We ran r2SCAN on Mo6AlPt [P-4m2] (2 + 2 superlattice) and found that its theoretical density is 10.77 g/cm3, its ⟨dNN⟩ is 2.540 angstrom, its length of lattice vector a is 4.971 angstrom, its c is 9.957 angstrom, its mean nearest-neighbour (NN) distance of aluminum for a coordination number of 12 is 2.772 angstrom and its mean nearest-neighbour (NN) distance of platinum for a coordination number of 12 is 2.789 angstrom.